Computed values

Ag5Al (Pmmn), Ge substituting for Al, 1 in 4
functional: LDA
mean density of states in a window of roughly ±0.4 eV centred on E_F: 0.292 states/eV per atom

Fe5Ta4Sc(110) (P4/mmm), 4.3 Å thick layer
functional: r²SCAN
mean density of states in a window of roughly ±0.2 eV centred on E_F: 0.865 states/eV per atom
spin polarisation in the vicinity of the Fermi level: -25.66 %
largest single-site spin moment (m_max): 2.358 μB

ZnCd5S2Te4 (P3m1)
functional: GGA-PBEsol
calculated E_LUMO − E_HOMO: 0.138 eV

Ag2Au3 (P4/m), V_{Ag}⁰, 30-atom supercell
functional: HSE06
mean density of states in a window of roughly ±0.4 eV centred on E_F: 0.225 states/eV per atom

alpha-PbO2-type GeO2, Na_{Ge}, substituted fraction x = 1/16
functional: AM05
remark: doubtful: it includes the strain energy of another functional's geometry
substitution energy: 7.25 eV

AuY2(010) (Pnma), 14.7 Å thick layer
functional: GGA-PBEsol
electron work function: 3.35 eV

Sn2Au3Mg8(110) (Cmmm), 7.6 Å thick layer
functional: TM
electron work function: 3.71 eV

Al2GaN2P (P3m1)
functional: r2SCAN+SOC
mean density of states in a window of roughly ±0.4 eV centred on E_F: 0.064 states/eV per atom